L12 MnPt3 [Pm-3m], (311) surface, 4.7 Å film / SevenNet-0 (machine-learned potential) / surface formation energy 1.67 J/m²
CaSc2Zn9(100) slab [#12], film thickness 8.5 Å / HSE06 (remark: doubtful: it includes the strain energy of another functional's geometry) / surface formation energy 1.22 J/m²
Ba2Zn2O2SeTe(11-20) slab [#156], film thickness 8.4 Å / PBEsol / surface formation energy 0.44 J/m²
Ta3Ni2(110) slab [#139], film thickness 4.5 Å / PBEsol / surface formation energy 2.54 J/m²